DFT results

G0W0 from r2SCAN gives calcium metaborate-I a calculated QP gap at the G0W0 level of 8.56 eV.

G0W0 from r2SCAN gives La3O3(OH)Se (R-3m, no. 166) a calculated QP gap at the G0W0 level of 4.31 eV.

G0W0 from r2SCAN predicts that RbTaNb2O8 (Cmmm, no. 65) has a calculated QP gap at the G0W0 level of 3.06 eV.

G0W0 from r2SCAN predicts that RbK2NaMg6Sn2O12 (C2/m, no. 12) has a calculated QP gap at the G0W0 level of 6.15 eV.

G0W0 from r2SCAN gives ordered GeSe1.5S0.5 (C2, no. 5) a calculated QP gap at the G0W0 level of 2.90 eV.